## platinum bromide PtBr₂ (P2₁/c, no. 14)
DFT-HSE06 results
calculated E_g^dir: 2.24 eV

## samarium copper germanide SmCuGe (P6₃/mmc, no. 194)
DFT-r2SCAN results
mass density: 7.90 g/cm3
E_compound − E_competing phases: -66 meV/atom
N(E_F): 0.30 per eV per atom

## CsBr₂Cl (Pnma, no. 62)
DFT-HSE06 results
calculated band gap: 3.51 eV

## CsBC7 (P-6m2)
DFT-r2SCAN results
V/N: 14.8 Å³ per atom

## yttrium indium telluride Y₂InTe₆ (I4/mmm, no. 139)
vdW-DF-cx results
V/N: 30.7 Å³ per atom

## manganese copper silicide Mn₇CuSi₁₃ (Cc, no. 9), gap: own, wavelength: 2000, thickness: 500
r2SCAN with independent particles and r2SCAN's gap results
variation of the optical absorption onset with polarisation: 0.04 eV
abs. coeff. (2000 nm): 0.00 per μm
theoretical maximum solar cell efficiency for a film 500 nm thick: 14.9 %
electronic contribution to the relative permittivity at the independent-particle level: 25.59

## CaLa₅In₂ intermetallic (I4/mmm, no. 139)
PBEsol with the coupling to phonons results
Sommerfeld constant γ: 44.08 mJ/(mol K²)

## sodium palladium sulfide Na₂PdS₂ (Cmc2₁, no. 36)
r2SCAN+rVV10 results
frequency of the lowest-lying optic mode at the zone centre: 37 cm-1
max. Gamma-point phonon frequency (incl. LO/TO splitting): 352 cm-1

## HfCl₂F₂ (P2/c, no. 13)
rev-vdW-DF2 results
mass density: 4.13 g/cm3
E_compound − E_competing phases: 70 meV/atom

## LiMg2TcN4 (Pnma)
DFT-r2SCAN results
net magnetization: 0.00 μB per atom

## 3R-InCuO₂
DFT-HSE06 results
enthalpy of formation: -1.22 eV atom⁻¹

## B2OS2 (Cmcm)
DFT-HSE06 results
calculated E_g^dir: 4.00 eV

## AgNO₃ (P-42₁m, no. 113)
r2SCAN+rVV10 results
calculated E_g^dir: 2.91 eV

## lithium calcium arsenide LiCaAs (P4/nmm, no. 129)
DFT-HSE06 results
calculated band gap: 1.68 eV

## cesium silver telluride CsAgTe (Pnma, no. 62)
a calculation of effective masses (r2SCAN on HSE06+D3's structure, without spin-orbit coupling) results
mean hole effective mass m_h*: 0.50 m_e
electron density-of-states effective mass: 0.15 m_e
m*_e along the lightest axis: 0.12 m_e
effective electron mass m_n* in the direction of largest mass: 0.24 m_e
interband spacing to the next-higher band at the electron band edge: 0.20 eV
hole density-of-states effective mass: 0.51 m_e

## LiAl2Se3I (Cm)
r2SCAN+rVV10 results
frequency of the lowest-lying optic mode at the zone centre: 38 cm-1
max. Gamma-point phonon frequency (incl. LO/TO splitting): 428 cm-1
average polar-mode frequency ⟨ω⟩: 142 cm-1

## Na₆OSBr₂ (Fm-3m, no. 225)
DFT-r2SCAN results
mass density: 2.50 g/cm3
E_compound − E_competing phases: 66 meV/atom
cohesive energy E_c: 2.95 eV atom⁻¹

## NaTe₂O₆ (C2/m, no. 12)
DFT-r2SCAN results
enthalpy of formation: -1.18 eV atom⁻¹

## zirconium molybdenum phosphide ZrMo₃P₄ (P-6m2, no. 187)
DFT-r2SCAN results
enthalpy of formation: -0.86 eV atom⁻¹

## Ge₂Te₃I₄ (C2/m, no. 12)
DFT-HSE06 results
calculated E_g^dir: 1.40 eV

## alpha-BiB3O6 (C2)
DFT-HSE06 results
calculated E_g^dir: 5.81 eV
mass density: 4.73 g/cm3
E_compound − E_competing phases: -7 meV/atom
expt.: density 4.8969 g/cm³ (single crystal)

## zirconium thallium carbide Zr₄TlC₃ (R-3m, no. 166)
DFT-PBEsol results
intrinsic resistivity at 300 K: 19.6 micro-ohm cm

## barium gallium hydride BaGaH₅ (P2₁2₁2, no. 18)
DFT-r2SCAN results
net magnetization: 0.00 μB per atom

## Si₂IBr (P3m1, no. 156)
r2SCAN+rVV10 results
electron density-of-states effective mass: 0.31 m_e
m*_e along the lightest axis: 0.27 m_e
effective electron mass m_n* in the direction of largest mass: 0.48 m_e
interband spacing to the next-higher band at the electron band edge: 1.08 eV
hole density-of-states effective mass: 1.78 m_e
smallest principal effective mass of holes: 0.81 m_e

## lithium zinc oxide Li₆ZnO₄ (P4₂/nmc, no. 137)
r2SCAN+rVV10 results
net magnetization: 0.00 μB per atom

## lithium thallium hafnium telluride LiTlHfTe₃ (Cmcm, no. 63)
DFT-r2SCAN results
net magnetization: 0.00 μB per atom

## BPS4 (I-4)
DFT-r2SCAN results
mass density: 2.46 g/cm3
E_compound − E_competing phases: 16 meV/atom
cohesive energy E_c: 3.91 eV atom⁻¹
expt.: BPS4 (α, orthorhombic, I222): density 2.12 g/cm³ (calculated from measured lattice parameters, X-ray)

## Li₃BaZn₂ intermetallic (Cmcm, no. 63)
DFT-r2SCAN results
mass density: 3.38 g/cm3
cohesive energy E_c: 1.71 eV atom⁻¹

## Cs2RbCu3P2 (R-3m)
DFT-r2SCAN results
net magnetization: 0.00 μB per atom

## sodium silver bromide NaAg₃Br₄ (Pm-3m, no. 221)
DFT-HSE06 results
calculated band gap: 2.14 eV

## ScP₃O₈F₂ (P1, no. 1)
DFT-r2SCAN results
ε(0): 5.4

## potassium palladium arsenide K₅Pd₂As₂ (Cmcm, no. 63), wavelength: 633, thickness: 10
r2SCAN+rVV10, from the optical spectrum results
free-carrier plasma energy: 1.56 eV